Calculated properties

DFT-HSE06 run on an O vacancy with added F near the interface of SiO2 on Si(001) (model 3), 1.8 Å into the amorphous SiO2 from interface 1 (remark: one site in one model; its depth differs with its charge; this method missed its lab check) finished: isotropic HFCC (29Si) of the atom with the largest spin population, charge state 0 = -391.0 MHz
rev-vdW-DF2 run on a-InGaZnO₄ terminated by OH at an areal density of 6.9 nm⁻², band of the antisymmetric Si-H stretch of SiH2 bonded to two O (one mode per cell) at the reacting site after the step O-SiH3* + H2O → O-SiH2(OH)* + H2 (earlier: SiH3(NiPr2) binds at O-H and loses NiPr2 as HNiPr2), simulation cell of 1.2 nm² (remark: such values missed their lab check in r2SCAN+rVV10; one small patch, and a learned potential made the glass; the product may have lower forms) finished: ω_harm = 2060 cm⁻¹
RPBE on rescaled rev-vdW-DF2 geometries run on O out-diffusion at the Ru(101̄1) surface, O coverage 4.5 atoms/nm² (3 per cell), most weakly bound atom moving from its most stable subsurface site (depth ≤ 2.15 Å) to its most stable surface site, the rest staying adsorbed (remark: not checked against measurements) finished: zero-point-exclusive overall barrier height = 0.29 eV
rev-vdW-DF2 on r2SCAN+rVV10 geometries run on Al₂SiO₅ in the amorphous state, reaction Al-O + NH3 → Al-NH2 + H-O of one molecule with one Al-O bond, at one representative 1.8 Å Al–O bond, attacked Al coordinated by 4 O, leaving O by 1 Si and 2 Al at 92° and 138° to that bond (remark: the same calculation in r2SCAN+rVV10 missed its lab check on reaction energies; a learned potential made the glass; other bonds change too; the search is unsure in glasses with a metal) finished: E(product) − E(empty glass) − E(free molecule) = 1.52 eV
ωB97M-V/SMD//B3LYP-D4 run on Si–H bond-breaking reaction of the model silicon cluster Si(SiH₃)₃-H with water in the aqueous phase, neat H₂O, associative path, 4 added explicit H₂O (remark: this method missed its lab check; the change with temperature is unreliable) finished: ΔG‡ at 80 °C (maximum rise in G from the reactants or any prior minimum) = 138.4 kJ/mol, base-10 logarithm of the per-bond Eyring rate (s⁻¹) in neat water at 80 °C = -7.6, ΔG‡ at 160 °C (maximum rise in G from the reactants or any prior minimum) = 153.8 kJ/mol, base-10 logarithm of the per-bond Eyring rate (s⁻¹) in neat water at 160 °C = -5.6
CCSD(T) with measured sublimation enthalpies run on reaction Ni(acac)2(g) + 3 N2H4(g) → Ni(s) + 6 HCN(g) + 4 CO(g) + 10 H2(g), acac: acetylacetonate finished: enthalpy of reaction at 298 K = 8.22 eV
DFT-HSE06 run on c-boron nitride, Si–vacancy complex (Si_B–V_B), most favourable atomic arrangement for each defect charge (remark: not checked against measurements) finished: ΔE^f (q = 0, hydrostatic, ΔV/V0 = -1.5%) = 288 meV, ΔE^f (q = 0, hydrostatic, ΔV/V0 = +1.5%) = -291 meV, change in defect formation energy at -2% biaxial strain in the (001) plane, most favorable orientation, charge state 0 = 374 meV, change in defect formation energy at +2% biaxial strain in the (001) plane, most favorable orientation, charge state 0 = -722 meV, strain-induced shift in formation energy for the lowest-energy defect orientation, uniaxial stress along [110], -1% strain, q = 0 = 101 meV, strain-induced shift in formation energy for the lowest-energy defect orientation, uniaxial stress along [110], +1% strain, q = 0 = -190 meV
B3LYP-D4/C-PCM run on first intermediate in the aqueous cleavage of the Si-O bond of Si(CH3)(OH)2-OSi(OH)3 (a cluster model of a low-k organosilicate) by HF2⁻, 3 further explicit waters, etchant at 1 mol/L, associative path; at this point: adduct finished: Si-O bond distance (bond to the leaving group) = 1.850 Å, angle between the newly formed bond and the leaving-group bond = 174 °
transition-state theory on r2SCAN+rVV10 run on densified vitreous SiO₂, reaction Si-O + NH3 → Si-NH2 + H-O of one molecule with one Si-O bond, breaking one 1.65 Å bond, chosen for its low saddle-point energy, between an attacked Si with 4 O ligands and a leaving O linking 2 Si at an angle of 123° (remark: not checked against measurements; the glass is a bond-switching model; no tunnelling or back reaction) finished: base-10 logarithm of the ZPE-inclusive rate prefactor in s⁻¹ at 25 °C = 14.6, log10 rate coefficient (s⁻¹, molecule already at the bond, 400 °C) = 7.3, log10 per-bond rate (s⁻¹, equilibrated with 1 bar of gas, 400 °C) = 2.7, base-10 logarithm of the ZPE-inclusive rate prefactor in s⁻¹ at 400 °C = 13.8, log10 rate coefficient (s⁻¹, molecule already at the bond, 900 °C) = 9.8, log10 per-bond rate (s⁻¹, equilibrated with 1 bar of gas, 900 °C) = 3.7
DFT-HSE06 run on alpha-Al2O3 (R-3c), Au on Al's site, net spin 1 μB at charge +1 and 2 μB at charge 0 (remark: such values missed their lab check) finished: emission linewidth at 0 K for electron capture by the +1 charge state = 0.76 eV, full width at half maximum of the emission band at 0 K for hole capture at charge 0 = 0.67 eV
optB86b-vdW on r2SCAN geometries run on Ru₂Al₃ intermetallic (I4/mmm), Pd diffusion via vacancies, replacing ruthenium, with a ruthenium-site vacancy as its partner (remark: the same calculation in r2SCAN missed its lab check; an upper bound) finished: activation energy of diffusion at a fixed vacancy concentration = 3.02 eV
DD-PBE0 on HSE06 geometries run on indium phosphide, In-on-P antisite defect, +1 charge state, S = 3/2, nearly tetrahedral (Td) symmetry finished: spin population summed over all In atoms = 1.92 electrons, spin population summed over all P atoms = 1.08 electrons
ωB97M-V//ωB97X-D3(BJ) run on the gas-phase dissociative electron attachment e⁻ + MoO2H(iPr-amd) → Mo(O)H(iPr-amd) + O⁻, iPr-amd: N,N'-diisopropylacetamidinato (remark: not checked against measurements; a ground state's spin is unsure) finished: thermochemical threshold at 0 K = 4.63 eV
HISS run on vacancy on the Si site near the Al₂O₃-on-4H-SiC(0001) interface, 4H-SiC(0001̄)/Al₂O₃, C face, interface 2, 4.0 Å inside the SiC, site coordination 4 C (remark: one site in one model; a metastable level in HSE06; the defect moves or rebonds away from this site; includes a wider rearrangement of the stack; involves a charge that breaks a bond of the interface's own; the same calculation in HSE06 missed its lab check) finished: defect level (+1/0) above EV of 4H-SiC = 1.87 eV
LDA on r2SCAN+rVV10 geometries run on unsupported (201) nanosheet comprising 8 cationic layers of antipolar Pbca-Hf₀.₅Zr₀.₅O₂, indexed with a = 10.0 Å, b = 5.2 Å, c = 5.1 Å, alternating Hf/Zr layers, coverage of 3 H₂O per 75 Å² surface cell on each side (remark: the same calculation in r2SCAN+rVV10 missed its lab check) finished: surface energy γ (mean of both faces, relative to the crystal and free H2O at 0 K) = 0.46 J/m^2, total-energy change on adsorption per H₂O added to the pristine slab (negative if stabilizing) = -2.040 eV
DFT-r2SCAN run on non-crystalline In–Ga–Zn oxide with [In]:[Ga]:[Zn] = 1:3:2, Zn atom (bonded to 4 O; 3.44 Å from the defect) at an O vacancy holding one H (charge -1; as H on metal; the missing O was bonded to 2 In, 1 Ga and 1 Zn; nearest metals Ga at 2.1 Å, In at 2.2 Å, Zn at 2.2 Å, In at 2.4 Å and Zn at 3.2 Å) (remark: not checked against measurements; a learned potential made the glass; it may ionize in a larger cell; metals trap two of the electrons, and in HSE06 such forms are almost never as stable as charge +1; without the cell's charged background, about 0.2 eV higher per unit of positive charge; with the core hole its sign may differ) finished: Zn 1s binding energy shift in the initial-state approximation, relative to the Zn mean in the pristine film = -0.31 eV, initial-state Zn 1s core-level binding energy shift relative to the same atom in the defect-free structure = 0.10 eV